DFT results

formula	symmetry	system	theory	remark	binding energy of the lowest-energy configuration found (positive = attractive) [eV]
copper	Fm-3m, cubic	H_i–S_Cu defect pair, supercell size: 108 sites	RPBE on rescaled r2SCAN geometries	not checked against measurements	0.040